Simulation summary

[r2SCAN] CaMg2Pd4Sn (R-3m): unscreened Drude plasma energy = 5.56 eV, lowest of the three principal unscreened plasma energies = 4.76 eV, energy of the lowest-lying plasmon = 12.08 eV, plasmonic quality factor −ε1/ε2 at 633 nm = 0.57, solar absorptance of an opaque sample = 36 %, visible light transmission (VLT) through a 10 nm film = 38 %
[r2SCAN] NiMnSb2 (P-3m1, no. 164): unscreened Drude plasma energy = 4.45 eV, lowest of the three principal unscreened plasma energies = 3.93 eV, energy of the lowest-lying plasmon = 16.28 eV, plasmonic quality factor −ε1/ε2 at 633 nm = 0.34, solar absorptance of an opaque sample = 37 %, visible light transmission (VLT) through a 10 nm film = 24 %
[r2SCAN] Ca2MgIn2 (P4/mbm): unscreened Drude plasma energy = 4.64 eV, lowest of the three principal unscreened plasma energies = 4.00 eV, energy of the lowest-lying plasmon = 10.78 eV, plasmonic quality factor −ε1/ε2 at 633 nm = 1.3, solar absorptance of an opaque sample = 34 %, visible light transmission (VLT) through a 10 nm film = 49 %
[r2SCAN] GaPt2Ca2Ge3 (Cm, no. 8): unscreened Drude plasma energy = 4.56 eV, lowest of the three principal unscreened plasma energies = 4.25 eV, energy of the lowest-lying plasmon = 15.16 eV, solar absorptance of an opaque sample = 45 %, visible light transmission (VLT) through a 10 nm film = 31 %, hyperbolic bandwidth = 0.00 eV
[r2SCAN] Ag2MgSc (Fm-3m, no. 225): unscreened Drude plasma energy = 5.51 eV, energy of the lowest-lying plasmon = 10.99 eV, plasmonic quality factor −ε1/ε2 at 633 nm = 0.41, solar absorptance of an opaque sample = 33 %, visible light transmission (VLT) through a 10 nm film = 44 %, mean interband ε″ (800–2500 nm) = 28
[r2SCAN] ScAg2Ga (F-43m): unscreened Drude plasma energy = 4.75 eV, energy of the lowest-lying plasmon = 12.04 eV, plasmonic quality factor −ε1/ε2 at 633 nm = 0.19, solar absorptance of an opaque sample = 44 %, visible light transmission (VLT) through a 10 nm film = 35 %, mean interband ε″ (800–2500 nm) = 26
[r2SCAN] ZrHfGe2 (R-3m, no. 166): unscreened Drude plasma energy = 2.90 eV, energy of the lowest-lying plasmon = 17.94 eV, solar absorptance of an opaque sample = 48 %, visible light transmission (VLT) through a 10 nm film = 23 %, hyperbolic bandwidth = 0.00 eV, mean interband ε″ (800–2500 nm) = 29
[r2SCAN] ZnPt6Mg5 (Immm, no. 71): unscreened Drude plasma energy = 6.99 eV, lowest of the three principal unscreened plasma energies = 5.59 eV, energy of the lowest-lying plasmon = 16.23 eV, plasmonic quality factor −ε1/ε2 at 633 nm = 0.74, solar absorptance of an opaque sample = 28 %, visible light transmission (VLT) through a 10 nm film = 29 %
[r2SCAN] AuRh2Nb3 (P4/mmm, no. 123): unscreened Drude plasma energy = 5.90 eV, lowest of the three principal unscreened plasma energies = 5.27 eV, energy of the lowest-lying plasmon = 12.20 eV, plasmonic quality factor −ε1/ε2 at 633 nm = 0.22, solar absorptance of an opaque sample = 33 %, visible light transmission (VLT) through a 10 nm film = 17 %
[r2SCAN] Zr2CO (R-3m, no. 166): unscreened Drude plasma energy = 5.86 eV, lowest of the three principal unscreened plasma energies = 3.50 eV, energy of the lowest-lying plasmon = 9.37 eV, plasmonic quality factor −ε1/ε2 at 633 nm = 0.32, solar absorptance of an opaque sample = 33 %, visible light transmission (VLT) through a 10 nm film = 40 %
[r2SCAN] PbCdLi6 (R-3m, no. 166): unscreened Drude plasma energy = 5.20 eV, lowest of the three principal unscreened plasma energies = 4.57 eV, energy of the lowest-lying plasmon = 8.92 eV, plasmonic quality factor −ε1/ε2 at 633 nm = 1.6, solar absorptance of an opaque sample = 31 %, visible light transmission (VLT) through a 10 nm film = 60 %
[r2SCAN] In21Pd10La4 (C2/m, no. 12): unscreened Drude plasma energy = 3.33 eV, lowest of the three principal unscreened plasma energies = 1.96 eV, energy of the lowest-lying plasmon = 12.08 eV, plasmonic quality factor −ε1/ε2 at 633 nm = 0.28, solar absorptance of an opaque sample = 37 %, visible light transmission (VLT) through a 10 nm film = 21 %